{"compound": "reaction of adsorbed Al(N(CH3)2)3 with adsorbed TiBr4 to form adsorbed Al(N(CH3)2)3Br and TiBr3 on the Al-terminated (110) surface of γ-TiAl", "method": "harmonic transition-state theory on RPBE//rev-vdW-DF2", "remark": "may include the slab's own magnetism; the program warned about an electronic state", "log10 of the forward reaction rate per site in s⁻¹ at unit coverages and 200 °C": 2.5, "log10 of the forward reaction rate per site in s⁻¹ at unit coverages and 300 °C": 4.3, "log10 of the forward reaction rate per site in s⁻¹ at unit coverages and 400 °C": 5.6, "log₁₀(k_−1/s⁻¹), reverse step, per site with θ = 1 for each reacting adsorbate, T = 300 °C": 7.6}